Calculated properties

AlB<sub>5</sub>P<sub>6</sub> [P-62m] by PBE+D3(BJ) (remark: doubtful) => orientationally averaged effective hole mass (harmonic average) 0.434 m_0
LaZn<sub>2</sub>AlAs [P4/nmm], on the lattice of LaZn2InAs by PBEsol => electronic DOS in a window of about ±0.2 eV centered on the Fermi energy 0.357 states/eV per atom